First-principles data

r2SCAN molecular dynamics predicts that a lattice Se atom given an initial recoil energy in WSe2 (2H polytype, bonded to 3 W, 150-atom cell at 0 K, at r2SCAN+rVV10's lattice, kicked about 3° off the line of one of its bonds, away from that neighbour, 98° from pointing at a bonded neighbour, 133° from the c axis, on a line that passes 2.3 Å from the Se atom 3.0 Å ahead) (remark: not checked against measurements; from the kinematics of one head-on collision with a free atom) has a kinematic threshold energy Eth of incident Xe ions for any lasting lattice damage of 11.1 eV and a threshold electron energy for any lasting knock-on damage of 291 keV.